Computed values

wurtzite CdS
functional: LDA
E − EZB: -0.97 meV per atom

B1 ZnO
functional: GGA-PBE
remark: doubtful: it includes the strain energy of another functional's geometry
E − EZB: 136.8 meV per atom

wurtzite AlSb
functional: GGA-PBE
E − EZB: 6.81 meV per atom

hexagonal GaN
functional: WC
E − EZB: -5.26 meV per atom

GaP in R-3m, No. 166
functional: revPBE
E − EZB: 133.5 meV per atom